Computed values

At the HSE06 on r²SCAN+rVV10 geometries level, a CuInP2S6-type monolayer of CuInP2Se6 (at -1% biaxial strain, uniform polarization reversal at fixed lattice) (remark: not checked against measurements; not at this method's own saddle) shows a ferroelectric reversal barrier of 75.13 meV per 10-atom cell.